Sn₂Cd₂S₃Se (P4/mmm, #123) / r2SCAN / ρ_calc: 5.754 g/cc / mean NN distance: 2.828 Å / unit-cell parameter a: 5.703 Å / c: 5.655 Å / mean bond length between the Sn site and its 6 nearest neighbours: 2.844 Å
YIn₂AlP₄ (I4/mmm, #139) / r2SCAN / ρ_calc: 4.772 g/cc / mean NN distance: 2.596 Å / unit-cell parameter a: 5.527 Å / c: 10.70 Å / mean first-shell distance at the P site: 2.691 Å
Nb₂Se₉ (C2/c, #15) / HSE06+D3 / ρ_calc: 5.133 g/cc / mean NN distance: 2.404 Å / unit-cell parameter a: 10.94 Å / b-axis lattice constant: 12.93 Å / c: 8.249 Å / interaxial angle β in the conventional cell: 96.05 deg
AgAuAl (Amm2, #38) / r2SCAN / ρ_calc: 11.24 g/cc / mean NN distance: 2.690 Å / unit-cell parameter a: 9.339 Å / b-axis lattice constant: 4.641 Å / c: 9.051 Å